DFT results

Nb2WVO8 in Cmm2, (010) surface, 6.8 Å film by DFT-PBEsol (remark: not the ground state) -> E_vac − EF 5.01 eV
ordered In0.2Ga0.6Al0.2P in No. 160 by DFT (LDA) -> calculated maximum gap around the Fermi energy 1.154 eV, calculated ε(lowest unoccupied) − ε(highest occupied) 1.154 eV
SiC in No. 166 by GFN1-xTB (tight binding) -> calculated maximum gap around the Fermi energy 0.954 eV, calculated ε(lowest unoccupied) − ε(highest occupied) 0.954 eV [lab value: SiC (6H, P63mc): band gap = 3.03 eV (0 K, indirect)]
Mg2ZnO3 in P-3m1, (11-20) surface, 6.0 Å film by DFT-PBEsol -> γ_surf 1.98 J/m2
YSc2AlN4 in No. 10, neutral vacancy on the Sc sublattice (V(Sc)) (site 2 of 2), periodic cell with 32 atoms by rSCAN (remark: doubtful: the moment doesn't fit the electron count, so bands are partly filled on this k-mesh) -> M_tot per cell 1.423 μ_B, maximum local spin moment 0.196 μ_B
Ba2BiTaO6 in C2/m, (010) surface, 6.1 Å film by MACE-MPA-0 (machine-learned potential) -> γ_surf 0.50 J/m2
TiSi2-type TiGe2(100) slab, film thickness 3.8 Å by PET-OMat-S (machine-learned potential) -> γ_surf 1.34 J/m2
B1 CaTe, neutral Ca interstitial (Ca(i)), periodic cell with 32 atoms by DFT-PBE -> M_tot per cell 0.001 μ_B, maximum local spin moment 0.000 μ_B
SnGe3Si2N8 in Pm, neutral N vacancy (site 1 of 8), 28-atom cell by DFT-PBEsol (remark: doubtful) -> M_tot per cell 0.187 μ_B, maximum local spin moment 0.034 μ_B
zinc-blende AlAs in No. 216 by DFT-HSE06 -> calculated energy gap 2.13 eV [lab value: band gap = 2.16 eV (cubic, indirect)]
CoAl5 in No. 10 by DFT-PBEsol -> incompressibility 111 GPa
tetragonal WO3 in P4/ncc by DFT-PBEsol -> formation energy per atom -2.22 eV per atom [lab value: WO3 (P21/c): formation enthalpy = -2.1839 eV/atom (298 K, yellow form)]